First-principles data

Sc5Ru4In (space group P4/mmm), (101) surface, 6.3 Å film by PBEsol → surface energy per unit area 2.10 J/m2
(110) CaTi₂WO₈ surface (space group C2/m), 14.1 Å film by MACE-MPA-0 (machine-learned potential) → surface energy per unit area 0.88 J/m2
TaMo2Si6 (space group C2/m), (001) surface, 9.0 Å film by PBEsol → surface energy per unit area 2.67 J/m2
Li2UMo2O10 (space group P-1), neutral O vacancy (site 4 of 5), 30-atom cell by PBEsol (remark: doubtful: the cell isn't fully relaxed) → calculated largest gap near E_F 2.181 eV, calculated highest occupied to lowest unoccupied eigenvalue gap 0.324 eV
(110) AuCu₄ surface (space group I4/m), 12.4 Å film by r2SCAN → average nearest-neighbour interatomic distance 2.511 Å, film thickness measured between the outermost atomic centers 11.26 Å, smallest interatomic separation 2.454 Å
CoNiCu3Al5 (space group P4mm), Zn substituting for Al (site 5 of 5), 1 in 20 by PET-OMat-S (machine-learned potential) → substitutional energy 0.37 eV
La₆RhP₂S₃ (space group C2/m), neutral lanthanum-site vacancy (V_La) (next to 2 P, 1 Rh and 3 S), 36-atom cell, from the pure elements by PBEsol → E_f 4.11 eV
Tl₂HgSe₂ (space group Pbam) by PBEsol (remark: without LO-TO splitting) → highest Γ-point phonon frequency 237 cm^-1
orthorhombic CaZrO₃ (space group Pnma), tantalum incorporated on the calcium sublattice (Ta_Ca), 25% Ta by r2SCAN → total spin magnetic moment of the cell 1 Bohr magnetons, maximum atom-resolved spin moment 0.332 Bohr magnetons
Sc₁₀Sn₃Sb₃ (space group P31m) by r2SCAN+D3(BJ) → electronic density of states near the Fermi level (within about 0.4 eV) 0.739 states/eV per atom
(112̄0) CdZn₂STe₂ surface (space group P3m1), 6.4 Å film by PBEsol → electron affinity 3.72 eV
Hf₃CoNi₂Al₃ (space group P6̄2m) by SevenNet-0 (machine-learned potential) → E_f -0.63 eV atom⁻¹